Computed values

According to r²SCAN+rVV10, the reaction SiH4(g) → SiH3* + H* (dissociative adsorption) at two neighbouring atoms of a step's edge (bare C and bare C) on otherwise H-covered 4H-SiC(0001) with bilayer steps (2.62 nm² cell) has a ZPE shift of the initial-state adsorption energy (before reaction) of 0.02 eV and a zero-point correction to ΔE<sub>rxn</sub>, from the separated reactants to the product of 0.21 eV. According to r²SCAN+rVV10, the etch step H2O2(g) → H2O (near the surface, with no covalent bond to it) + O (on its neighbour Si and the site's own Si), with the surface's Si-Si (the named bond) parted (the first reaction of H2O2 near the Si-Si back bond of (*Si)3SiH) on Si(111):H with one H per top Si (surface unit cell of 1.15 nm²) has a zero-point energy change upon adsorption prior to reaction of 0.03 eV and a change in zero-point energy from the separated reactants to the product of 0.04 eV.